[r2SCAN molecular dynamics] initially bare TiN(100), then modified (N replaced by O: 5.6 per nm²), recoil ejection of TiO2 from the surface, kick along the outward normal to the group TiO2 as a whole with ligands that it shared with its neighbours, which has 3 Ti-N and 8 O-Ti bonds to the surface and whose Ti lies 0.27 Å below the highest atom, 0.71 nm² cell at 0 K, one trajectory after a recoil of 17.42 eV: maximum substrate atom displacement at the moment of TiO2 escape = 0.30 angstrom